DFT (PBEsol) run on tetragonal ScYN₂ (space group P4̄m2) finished: enthalpy of formation = -1.6 eV/atom
PBE0@PBE run on zinc blende CdTe, +3% [001] uniaxial strain, lateral dimensions fixed finished: calculated band gap = 2.0 eV [observed: unstrained CdTe (zinc blende, F-43m): band gap 1.5 eV]
revPBE run on cubic PbSc₃Se₄ (space group Pm3̄m) finished: calculated band gap = 0.0 eV
DFT (PBEsol) run on trigonal SnGaSrH (space group P3m1) (remark: doubtful) finished: effective mass of electrons = 0.19 m_0